{"formula": "NbCoGa", "sg": "P-62m", "xc": "r²SCAN", "CIELAB lightness L*": 81, "CIE a*": 0.00, "CIELAB b*": 0.00, "C* value in CIELAB color space": 0.00}
{"formula": "TaNb2O6", "sg": "P42/mnm", "xc": "r²SCAN", "electronic DOS at the Fermi energy [per eV per atom]": 0.24}
{"formula": "PdPt5Cu4", "sg": "P4/mmm", "xc": "r²SCAN", "imaginary dielectric function ε_2 (interband only) at 3 eV": 12, "imaginary dielectric function ε_2 (interband only) at 5 eV": 4.5}
{"formula": "TbPaSe4", "sg": "C2/m", "xc": "r²SCAN+rVV10", "intralayer electron effective mass [m_0]": 4.0, "density-of-states mass of conduction electrons [m_0]": 10, "effective conduction band density of states (300 K) [per cm³]": 8e+20, "energy difference between the first and second conduction bands [eV]": 0.00, "hole effective mass m_h* [m_0]": 0.64, "in-plane hole mass [m_0]": 0.57}
{"formula": "C12H10N2NiO4", "sg": "C2/c", "xc": "r²SCAN+rVV10", "modulus of rigidity [GPa]": 3.7, "Young's modulus (Y) [GPa]": 10.1, "negative ratio of transverse to axial strain": 0.37, "crystal density [g/cm³]": 1.60, "bulk modulus [GPa]": 12.1, "A^U": 4.7}
{"formula": "Ba2ZnOsO6", "sg": "Fm-3m", "xc": "r²SCAN", "plasma energy [eV]": 1.48, "square root of the mean-square Fermi velocity [×10⁵ m/s]": 1.41, "product of resistivity and mean free path [×10⁻¹⁶ Ω m²]": 34.1, "spin polarization P of the electric current [%]": 100}
{"formula": "CsKBa2I6", "sg": "R3", "xc": "r²SCAN+rVV10", "calculated smallest valence-to-conduction band separation at the same k-point [eV]": 4.53, "calculated SOC-corrected band gap [eV]": 4.25}
{"formula": "Co3RuGa4", "sg": "Pmmm", "xc": "r²SCAN", "elastic constant C11 [GPa]": 262, "elastic constant C12 [GPa]": 135, "elastic constant C13 [GPa]": 121, "elastic constant C22 [GPa]": 330, "elastic constant C23 [GPa]": 97.8, "elastic constant C33 [GPa]": 318}